DFT results

optB88-vdW gives TaNbWMo in #35 a D(E) averaged from about 0.4 eV below to about 0.4 eV above EF of 0.691 states/eV per atom.
GGA-PBEsol predicts that Zr3Cu5 in #123 has a computed energy gap of 0.00 eV.
r2SCAN+rVV10 predicts that Ge3SSe5 in P31m has a V/N of 22.5 Å3/atom.
mTASK predicts that Re_{Mg} in B1 magnesium selenide (site fraction 1/16) has a cell spin magnetic moment of 1.009 μ_B and a largest local spin magnetic moment μ_spin of 0.959 μ_B.